Computed values

Formula & Space group & Method & Mean electron mass [m_e] & measured \\
\hline
Nb$_2$O$_5$ & P$\bar{1}$ & AK13 & 1.18 & Nb2O5 (α): electron mass 4 m_e (oxygen-deficient, n-type, Seebeck effect) \\